Calculated properties

When C on Si's site next to P on Si's site in beta-Si3N4 (space group P63/m) (charge -1, C1 symmetry, atom: the defect's P, with 4 N as neighbours) is calculated with r²SCAN, the on-site force constant (stiffest axis, with all other atoms held) is 68.7 eV/Å², the on-site force constant (middle axis, with all other atoms held) is 38.1 eV/Å² and the on-site force constant (softest axis, with all other atoms held) is 36.7 eV/Å².